Ba$_{2}$Al$_{2}$O$_{5}$ (space group P4/mmm), at p = 20 GPa
functional: DD-r²SCANH
calculated band gap: 3.46 eV

Sc$_{2}$TaCo (space group Imm2)
functional: HSEsol
calculated band gap: 0.00 eV

PdPtLiZn (space group I4/mmm)
functional: HSE06
calculated band gap: 0.00 eV

Sn2Si5C (space group I-4), +2.4% biaxial strain in the (001) plane
functional: HSE06
calculated band gap: 0.51 eV

GeCO$_{4}$ (space group I$\bar{4}$)
functional: HSE06
calculated band gap: 6.92 eV

Cs2Li4UO6 (space group P-3m1)
functional: MN12-SX
calculated band gap: 4.38 eV

La$_{2}$Rh$_{3}$Al (space group R$\bar{3}$m)
functional: PBEsol+DMFT
calculated band gap: 0.00 eV

TiCo (space group Pm$\bar{3}$m), -1% isotropic strain within the (110) plane
functional: PBEsol
calculated band gap: 0.00 eV
expt.: unstrained TiCo (Pm-3m): band gap = 0 eV (a metal, no gap)

La$_{4}$MoSbSe$_{2}$ (space group P2/m)
functional: PBEsol
calculated band gap: 0.00 eV

CrVZrN$_{3}$ (space group P3m1), -0.75% isotropic strain within the (0001) plane
functional: OFR2
remark: doubtful
calculated band gap: 0.00 eV

Pd$_{6}$MnNiS$_{8}$ (space group P2/m), +1% [100] uniaxial strain
functional: optB88-vdW
calculated band gap: 0.00 eV

Ni$_{3}$Ir$_{2}$Co$_{5}$ (space group P3m1), in the unit cell of Ru$_{3}$Ir$_{2}$Co$_{5}$
functional: PBEsol
calculated band gap: 0.00 eV